DFT results

1. TaAlPb2O6 in P4/mmm, tetragonal: PBEsol calculated minimum vertical band gap 1.415 eV
2. Zr2HfSiO8 in C222, orthorhombic: PBE (remark: doubtful: it includes the strain energy of another functional's geometry) E_f -3.1 eV/atom
3. Hg2Sb2Te5 in P-3m1: rev-vdW-DF2 (remark: doubtful: it includes the strain energy of another functional's geometry) E_f -0.1 eV/atom
4. VNbTa2O10 in Pm, monoclinic, -0.75% strain applied along the [001] axis: HSEsol calculated VBM–CBM gap 2.9 eV
5. L12 Pd3La, -1% isotropic strain within the (001) plane: PBE (remark: without LO-TO splitting) highest-frequency Γ mode without LO–TO splitting 158 cm^-1
6. CoAgAl2 in P4/mmm, on the lattice of CoCuAl2: PBEsol mean density of states in a window of roughly ±0.2 eV centred on EF 0.402 states/eV per atom, mean magnitude of the group velocity on the Fermi surface 5.633 10⁵ m/s, DOS spin polarization near EF -13.04 %, maximum local spin moment 0.453 μB
7. face-centered cubic Pd: PBEsol mean density of states in a window of roughly ±0.2 eV centred on EF 2.123 states/eV per atom, mean magnitude of the group velocity on the Fermi surface 2.968 10⁵ m/s, polycrystalline shear modulus in the Voigt-Reuss-Hill approximation 56.80 GPa, polycrystalline Young's modulus (Hill) 155.9 GPa, C11 246.5 GPa, C12 183.1 GPa; vs observed: shear modulus = 43.6 GPa (fcc), Young's modulus = 117 GPa (fcc), C11 = 227.1 GPa (cubic, single crystal), C12 = 177.1 GPa (single crystal, 293 K, ultrasonic)
8. CuGaSiO4 in I212121, at 3 GPa: PBEsol calculated VBM–CBM gap 0.5 eV